Computed values

We ran HSE12s on the (001) face of Ag4ZnIn2 intermetallic in C2/m, No. 12 (14.6 Å film) and found that its work function is 4.0 eV.
When P substituting for Se (next to 2 Mn and 3 Ni) in a sheet of MnCoNiSe3 (1 in 18) is calculated with r²SCAN+rVV10 (remark: doubtful: the cells may be in different spin or electronic states, so their differences needn't come from the stated change), the work function is 5.2 eV.
We ran HSE06 on a (0001)-oriented slab of Mn3Co intermetallic (about 8 Å thick) and found that its work function is 4.9 eV.
When the (110) surface of TiRu5Al4 in P4/mmm (8.5 Å film) is calculated with HSE06, the work function is 4.8 eV.
We ran r2SCAN on the (10-11) surface of AlB2-type VB2 in P6/mmm (3.9 Å film) and found that its work function is 4.8 eV. Experimentally, VB2 (P6/mmm) has a work function of 4.03 eV (298 K).
When a (100)-oriented slab of VWRu intermetallic (about 8 Å thick, with Os for the outermost Ru) is calculated with LDA, the work function is 3.8 eV.
We ran HSE06 on a (10-10)-oriented slab of titanium tin antimonide (Ti6SnSb2) (about 12 Å thick (on the ordered crystal's own axes)) and found that its work function is 3.8 eV.
We ran PBEsol on the (110) face of indium germanide (In2Ge) in Fm-3m, No. 225 (11.9 Å film) and found that its work function is 4.1 eV.
When the (110) surface of Ni3Cu in P4/mmm (8.7 Å film) is calculated with LDA, the work function is 5.2 eV.
We ran v2-sregTM on the (101) face of Mg3IrAu2 intermetallic in P4/mmm, No. 123 (15.0 Å film) and found that its work function is 4.1 eV.
When the (010) face of Ca2AgCu2 intermetallic in C2/c, No. 15 (5.6 Å film) is calculated with r2SCAN, the work function is 3.1 eV.
We ran HSE06 on the (11-20) face of lutetium gold silicide (LuAuSi) in P-6m2, No. 187 (8.5 Å film) and found that its work function is 4.3 eV.